Calculated properties

At the level of a mean-field microkinetic model on RPBE//rev-vdW-DF2 (worse than guessing on published processes), thermal ALD of Rh on Rh(111) from Rh(CH2CHCH2)3, then CH3CH2OH (doses: 10 Pa for 2 s then 100 Pa for 10 s, with 5 s purges) (remark: this model missed its lab check; the precursor already loosens a ligand as it lands; the model has no sink for the precursor's carbon, so any that stays limits growth; no growth of Rh; that may be false, as this functional puts deposition too far uphill) shows a net per-cycle Rh growth at 100 °C of 0.00 atoms/nm², a net per-cycle Rh growth at 200 °C of 0.00 atoms/nm² and a net per-cycle Rh growth at 300 °C of 0.00 atoms/nm².